With r2SCAN+U+rVV10, we obtain for Co<sub>3</sub>CrI<sub>8</sub> (cobalt chromium iodide) in C2/m a volume of 31.8 Å³/atom. Calculations on LiAgF<sub>3</sub> (lithium silver fluoride) in Cc with r2SCAN+rVV10 yield a largest atomic moment of 0.54 μB, a magnetisation of 0.00 T and a lead of parallel spins over the best other order of -20.6 meV per magnetic atom. Calculations on Gd<sub>2</sub>AuON in P3m1 with r²SCAN yield a magnetic moment of 0.00 μB/atom. With HSE, we obtain for Hg<sub>2</sub>PtI<sub>6</sub> (mercury platinum iodide) in P2<sub>1</sub>/c a computed least direct gap of 1.54 eV.